Simulation summary

With DFT-LDA, we obtain for SnPd6Ca2 (P-3m1, no. 164) (remark: doubtful: it includes the strain energy of another functional's geometry) a formation energy of -0.57 eV atom⁻¹.
With DFT (PBEsol), we obtain for FrScSe2 (P63/mmc) a modulus of rigidity (Hill average) of 25.13 GPa, a Hill-averaged Young's modulus of 62.97 GPa, an elastic stiffness constant C11 of 70.67 GPa, an elastic stiffness constant C12 of 25.62 GPa and an elastic stiffness constant C13 of 24.99 GPa.
With HSE06 hybrid DFT, we obtain for AgAuIn2Te8 (P-1) a mean density of states in a window of roughly ±0.4 eV centred on EF of 0.219 states/eV per atom.
Calculations on an ultrathin sheet of PtSnSe4 (C2/m, no. 12) (2 monolayers) with optB88-vdW yield a valence band maximum below the vacuum level of 5.58 eV.
Calculations on a (001) thin film of CoBa2N2 (approximately 13 Å thick, indexed in the unit cell of the ordered structure) with PBEsol+SOC yield a net magnetic moment μ of 0.20 μB/atom.
With r2SCAN meta-GGA, we obtain for a substitutional lead impurity at the palladium site in PdTe5 (P2/m, no. 10) (1/4 substitution) a mean density of states in a window of roughly ±0.4 eV centred on EF of 0.461 states/eV per atom.
Calculations on a neutral vacancy on the chromium sublattice (site 1 of 2) in Cr3Sn2Se8 (C2/m, no. 12) (supercell of 26 atoms) with MS0 yield a mean density of states in a window of roughly ±0.4 eV centred on EF of 0.354 states/eV per atom, a DOS spin polarization near EF of 29.51 %, a total spin magnetic moment of the cell of 13.98 μ_B and a max. atomic spin moment ms of 3.044 μ_B.
Calculations on PbRu17B18 (R3m, no. 160) with HSE12+SOC yield a mean density of states in a window of roughly ±0.4 eV centred on EF of 0.209 states/eV per atom.
With r2SCAN+D4, we obtain for a substitutional phosphorus impurity at the nitrogen site (site 2 of 2) in GaCaLiN2 (P21/c, no. 14) (1/16 substitution) a ΔE_sub of 1.63 eV.
With DFT (PBEsol), we obtain for PdIrSi2(010) surface (P21/m, no. 11) (5.3-Å-thick slab) a mean density of states in a window of roughly ±0.2 eV centred on EF of 0.373 states/eV per atom.
With DFT (PBEsol), we obtain for CrAlF6 (R-3) a modulus of rigidity (Hill average) of 50.92 GPa, a Hill-averaged Young's modulus of 105.9 GPa, an elastic stiffness constant C11 of 93.28 GPa, an elastic stiffness constant C12 of -27.90 GPa, an elastic stiffness constant C13 of 32.17 GPa and an elastic stiffness constant C33 of 136.5 GPa.
Calculations on AuBa2N(11-20) surface (R3m, no. 160) (6.0-Å-thick slab) with DFT (PBEsol) yield a valence band maximum below the vacuum level of 2.52 eV.
With HISS, we obtain for AgKCsSb (Ama2, no. 40) a theoretical energy gap of 1.94 eV.
Calculations on Zn2Hg2CdTe5(100) surface (I-4m2, no. 119) (8.9-Å-thick slab) with DFT (PBEsol) yield a valence band maximum below the vacuum level of 4.99 eV.
Calculations on a neutral Al vacancy in Cs2NaAlF6 (Fm-3m) (40-atom cell) with DFT (PBEsol) yield a total spin magnetic moment of the cell of 3 μ_B and a max. atomic spin moment ms of 0.363 μ_B.
With CHGNet 0.3.0 (machine-learned potential), we obtain for NiCo4Ru(110) surface (Amm2, no. 38) (5.3-Å-thick slab) a specific surface energy of 1.91 J/m2.